Simulation summary

## Na3LiF2 (R-3m)
r²SCAN+rVV10 results
volume per atom: 17 Å^3/atom